{"formula": "Hf4ZnN2S", "sg": "P-6m2", "xc": "HISS", "D(E) averaged from about 0.2 eV below to about 0.2 eV above EF [states/eV per atom]": 0.258}
{"formula": "Rh3Cu2In", "sg": "P4/mmm", "case": "on the lattice of Rh3Zn2In", "xc": "PBEsol", "D(E) averaged from about 0.2 eV below to about 0.2 eV above EF [states/eV per atom]": 1.189, "spin polarization near the Fermi level [%]": -23.46, "largest atomic spin magnetic moment [μ_B]": 0.669, "ħω_p (directional average) [eV]": 4.809, "free-carrier plasma energy in the ab plane [eV]": 4.950, "unscreened plasma frequency along c [eV]": 4.514}
{"formula": "Mg2PtCu", "sg": "Cmmm", "case": "on the lattice of Mg2PtPd", "xc": "PBEsol", "D(E) averaged from about 0.2 eV below to about 0.2 eV above EF [states/eV per atom]": 0.331, "ħω_p (directional average) [eV]": 6.872, "direction-averaged ρλ [10⁻¹⁶ Ω m²]": 10.04}
{"formula": "Mg3InN", "sg": "Pm-3m", "xc": "WC", "D(E) averaged from about 0.2 eV below to about 0.2 eV above EF [states/eV per atom]": 0.299}
{"formula": "MoRh", "sg": "P4/mmm", "xc": "r2SCAN", "D(E) averaged from about 0.2 eV below to about 0.2 eV above EF [states/eV per atom]": 0.490, "Fermi velocity averaged over the Fermi surface [10⁵ m/s]": 7.578, "GH [GPa]": 153.7, "Hill-averaged Young's modulus [GPa]": 391.8, "c11 [GPa]": 572.6, "c12 [GPa]": 97.36}
{"formula": "Si4GeSn3", "sg": "P2", "case": "+1.2% uniaxial strain along [001]", "xc": "r2SCAN+SOC", "D(E) averaged from about 0.2 eV below to about 0.2 eV above EF [states/eV per atom]": 0.015, "strain energy per atom [meV per atom]": 0.948, "σ (uniaxial, tension positive) [GPa]": 1.029}
{"formula": "Mg4ZnGa", "sg": "I422", "xc": "AM05", "D(E) averaged from about 0.2 eV below to about 0.2 eV above EF [states/eV per atom]": 0.389}
{"formula": "Al4Sn", "sg": "I4/m", "xc": "HSE06", "D(E) averaged from about 0.2 eV below to about 0.2 eV above EF [states/eV per atom]": 0.394}
{"formula": "Hf4LiCu", "sg": "Cmmm", "xc": "PBEsol", "D(E) averaged from about 0.2 eV below to about 0.2 eV above EF [states/eV per atom]": 0.551, "GH [GPa]": 54.89, "Hill-averaged Young's modulus [GPa]": 139.6, "νH": 0.272, "polycrystalline longitudinal sound velocity [km s⁻¹]": 3.862, "isotropic aggregate VS [km s⁻¹]": 2.162}
{"formula": "WMoSiGe3", "sg": "Cm", "case": "+1% uniaxial strain along [100], other dimensions held", "xc": "HSEsol", "D(E) averaged from about 0.2 eV below to about 0.2 eV above EF [states/eV per atom]": 0.081, "strain energy per atom [meV per atom]": 2.082, "σ (uniaxial, tension positive) [GPa]": 4.636}
{"formula": "TiFe2Co2Au", "sg": "Imm2", "xc": "r2SCAN", "remark": "doubtful", "D(E) averaged from about 0.2 eV below to about 0.2 eV above EF [states/eV per atom]": 0.545, "spin polarization near the Fermi level [%]": -33.10, "largest atomic spin magnetic moment [μ_B]": 2.796}
{"formula": "B2 RuAl", "case": "-3.6% uniaxial strain along [001], other dimensions held", "xc": "r2SCAN", "D(E) averaged from about 0.2 eV below to about 0.2 eV above EF [states/eV per atom]": 0.709, "Fermi velocity averaged over the Fermi surface [10⁵ m/s]": 6.102, "ħω_p (directional average) [eV]": 8.290, "free-carrier plasma energy in the ab plane [eV]": 8.231, "unscreened plasma frequency along c [eV]": 8.405, "direction-averaged ρλ [10⁻¹⁶ Ω m²]": 5.451}